First-principles data

Compound	Space group	Case	Theory	Remark	Result
Y-Zr-Ni compound Y4ZrNi25	Cmmm, No. 65	-	DFT-PBE	-	magnetic moment per atom 0.3 μB per atom
lead cadmium telluride (Pb5CdTe6)	C2/m, No. 12	+4.5% strain applied along the [010] axis	DFT-PBE	-	V/N 35 Å^3/atom
CaSn2Sb2	P-3m1	-	DFT-PBE	-	E_f -0.2 eV atom⁻¹
Li2GeWS6	R3, No. 146	-	DFT-PBEsol	-	a-axis lattice constant 6.153 Å; c 17.30 Å; ρ 4.063 g/cm³; mean nearest-neighbour distance 2.329 Å
rubidium lithium telluride (Rb2LiTe3)	Cmcm, No. 63	-	DFT-PBEsol	doubtful	DOS near EF (about ±0.4 eV) 0.423 states/eV per atom
LiGeTaO5	C2/c, No. 15	-1.2% strain applied along the [010] axis	DFT-PBEsol	-	elastic strain energy 1.004 meV per atom; applied uniaxial stress (σ > 0 for tension) -1.829 GPa
scandium aluminum nitride (Sc2AlN3)	Immm, No. 71	ε_biax = +1% in the (001) plane	DFT-r2SCAN	-	reciprocal of the direction-averaged inverse hole effective mass 0.417 m0; elastic strain energy 3.340 meV per atom; direction-averaged in-plane stress σip (positive for tension) 5.054 GPa
TaW4	Fmmm	-	DFT-PBE	-	ρ 18.50 g/cm³; mean nearest-neighbour distance 2.750 Å; a-axis lattice constant 3.200 Å; cell length b 4.540 Å; c 22.65 Å; mean W-site bond distance (CN = 8) 2.770 Å
Ge2SbAsTe5	P3m1	-	rev-vdW-DF2	doubtful: the gap is so narrow that the bands may be crossed or inverted	calculated minimum direct energy gap 0.250 eV
PbZnSe2	R-3m	-	PET-OMAD-S (machine-learned potential)	-	bulk elastic modulus 62 GPa
Cu2Hg2N	P4/mmm	-	LAK	-	DOS near EF (about ±0.2 eV) 0.317 states/eV per atom
ordered Ta0.5Nb0.5O2	Pmmm, No. 47	-	DFT-r2SCAN	-	longest Nb bond length in the first coordination shell 2.098 Å